First-principles data

When the second intermediate in the aqueous cleavage of the Si-C bond of Si(OH)2F-CH2SiH3 (a cluster model of SiC or SiCO) by two HF (3 further explicit waters, etchant at 1 mol/L, its parts already together, associative path; at this point: adduct) is calculated with B3LYP-D4/C-PCM, the Si–C(leaving group) distance is 1.899 Å.
When the 19 O atoms (those within 4 Å of the defect) at an O vacancy with one H 3.3 Å away (charge -1; as H on metal; the missing O was bonded to 1 In and 2 Ga; the metals nearest to the vacant site are In at 1.5 Å, Ga at 1.7 Å, Ga at 2.7 Å, Ga at 3.5 Å and In at 3.7 Å) in amorphous In-Ga oxide (In:Ga = 1:1) is calculated with r²SCAN (remark: not checked against measurements; a learned potential made the glass; metals trap two of the electrons, and in HSE06 such forms are almost never as stable as charge +1; without the cell's charged background, about 0.2 eV higher per unit of positive charge), the site-averaged initial-state O 1s CLBE shift relative to the same sites without the defect is -0.04 eV.
We ran r2SCAN+rVV10 on the reaction NH3 → NH2* + H* (dissociative adsorption) on rutile TiO2(110), clean surface (1.15 nm² slab cell) (remark: sensitive to the slab's thickness) and found that its q_B(reacting Ti, TS) is 2.35 e, its q_B(reacting O, TS) is -1.21 e, its q_B(reacting N, TS) is -1.22 e and its q_B(reacting H, TS) is 0.60 e.
We ran r²SCAN on a threefold-coordinated Ge atom with one dangling bond and three Ge neighbours, near the interface between HfO2 and Ge(001) (0.6 Å into the Ge from interface 1, the upper (001) face of Ge against HfO2, total charge +1, reaction: Ge-H → bare Ge + H in a nearby bond) (remark: one path at one site in one model; a route with other bond changes is lower; an end point may not be fully relaxed; the climb out of an intermediate well exceeds this barrier; more than one step, with one saddle converged; not checked against measurements) and found that its energy of the transition state relative to the final state is 0.47 eV.
When Cr/Au(100), single adatom at a close-packed step is calculated with GGA-PBEsol (remark: the same calculation in r2SCAN+rVV10 missed its lab check on barriers), the E_d on the upper terrace (hop mechanism) is 0.787 eV, the ledge diffusion barrier, hopping at the foot of the step is 0.500 eV, the E_a for step descent by hopping (initial state at the upper step edge) is 1.013 eV, the E_ES (hopping), descent saddle relative to terrace saddle is 0.252 eV, the E_ex for descent of the step (from the upper edge) is 0.370 eV and the E_ES (exchange), descent saddle relative to terrace saddle is -0.391 eV.
When intact adsorbed CO on aminated monoclinic HfO2(001) slab with 3.8 NH2 and 3.8 OH per nm², both in bridge sites (surface coverage 0.95 nm⁻²) is calculated with r2SCAN on r2SCAN+rVV10 geometries (remark: the surface is metastable, as it has a lower form), the change in the vacuum energy level from the adsorbate-free to the adsorbate-covered surface is -0.07 eV.
We ran PBEsol ΔSCF on r2SCAN+rVV10 geometries on a Si atom (in Cl3Si; bonded to 3 Cl, and to O of the surface) of the adsorbed product of the step O-H* + SiCl4 → O-SiCl3* + HCl on hydroxylated wurtzite ZnO(10-10) bearing terminal OH, bridging OH and H2O at 3.0, 3.0 and 3.0 per nm² respectively (surface coverage 0.75 nm⁻²) (remark: its lab check passed, but had no case like this; the product may have lower forms) and found that its Si 2p3/2 BE (vs. E_vac of the adsorbate-free surface, one-point calibration to experiment) is 107.57 eV.
When a nearest-neighbor H_i–W_Hf pair in HfZrO4 (space group Pc, monoclinic) (polar orthorhombic phase, Hf and Zr in alternate (001) planes, charge 0, spin 1/2, about C1 symmetry, nucleus: O with 1 W at 2.12 Å, 2 Zr at 2.16 to 2.30 Å and 1 Hf at 2.26 Å, 2.12 Å from the atom with the most spin) is calculated with PBEsol on HSE06 geometries, the ¹⁷O A_iso is 2.03 MHz, the electron–nuclear dipolar coupling constant T for ¹⁷O (A∥ = A_iso + 2T) is -4.14 MHz and the Voronoi atomic spin population ρ is 0.039 electrons.
We ran PBEsol ΔSCF on r2SCAN+rVV10 geometries on a Cl atom (in ClSn; bonded to Sn) of reacted SnCl4 (split into ClSn (on Ir) and 3 × Cl (on Ir)) on Ir(111) with one fcc-bound O atom per four top-layer Ir atoms (2×2 periodicity) (surface coverage 0.98 nm⁻²) (remark: not checked against measurements; other products may be lower) and found that its ΔBE(Cl 2p3/2) vs. Cl bonded to Sn in SnCl4(g) (adsorbate-free surface work function Φ added) is -2.75 eV.
We ran r2SCAN ΔSCF on r2SCAN+rVV10 geometries on an N atom (in C8H20N2OTa; bonded to 2 C and Ta) of the adsorbed product of the step O-Ta(NtBu)(NEt2)2* + H2O → O-Ta(NtBu)(NEt2)(OH)* + HNEt2 (earlier: Ta(NtBu)(NEt2)3 binds at O-H and loses NEt2 as HNEt2) on amorphous Ta2O5 surface at a coverage of 4.7 OH per nm² (surface coverage 0.79 nm⁻²) (remark: not checked against measurements; one small patch, and a learned potential made the glass; the surface is metastable, as it has a lower form; the product may have lower forms) and found that its N 1s core-electron binding-energy shift compared with N bonded to 2 C and Ta in isolated gas-phase Ta(NtBu)(NEt2)3 is 0.09 eV, its initial-state part of the N 1s shift (relative to N bonded to 2 C and Ta in gaseous Ta(NtBu)(NEt2)3) is 0.82 eV and its final-state (screening) part of the N 1s shift (relative to N bonded to 2 C and Ta in gaseous Ta(NtBu)(NEt2)3) is -0.73 eV.
We ran LAK on r2SCAN geometries on an In atom (bonded to 5 O; 3.05 Å from the defect) at an O vacancy with one H 2.9 Å away (charge -1; as H on metal; the missing O was bonded to 1 In and 2 Ga; the metals nearest to the vacant site are Ga at 1.4 Å, Ga at 1.6 Å, In at 2.2 Å, Ga at 2.8 Å and Ga at 3.5 Å) in a-In–Ga–Zn–O with cation ratio In:Ga:Zn = 2:3:1 (remark: such values missed their lab check, which had only other elements; a learned potential made the glass; metals trap two of the electrons, and in HSE06 such forms are almost never as stable as charge +1; the sign means little, as η is near 1) and found that its C_Q (e²qQ/h) of ¹¹⁵In is -151 MHz.
We ran HSE06 ΔSCF on r2SCAN+rVV10 geometries on an S atom (in C2H6S; bonded to H and C, and to Zn of the surface; donating an H bond to S) of reacted EtSH (bonded to the surface, from which H2S came loose) on zinc-blende ZnS(110), with one H2S for each top Zn, a third of them split into SH and H (coverage 0.82 per nm²) (remark: its lab check passed, but had no case like this; the surface is metastable, as it has a lower form; other products may be lower) and found that its S 2p3/2 BE (vs. E_vac of the adsorbate-free surface, one-point calibration to experiment) is 168.35 eV and its E_B(S 2p3/2) − E_B(substrate S 2p3/2) is 1.99 eV.